Simulation summary

CoCuCrS4 in P222 by vdW-DF-C09 => volume 18.6 Å³/atom
La8Ir3RhAu3 in R-3m, Va_Ir^{0}, vs. pure elements, 30 atoms/cell by r2SCAN => formation energy 1.87 eV
ordered Hg0.2Zn0.2Cd0.6S0.2Te0.8 in P1 by r2SCANh => theoretical band gap 1.42 eV
LaOsGe3 in I4mm, (100) surface, 8.8 Å film by PBEsol => surface energy 1.30 J/m2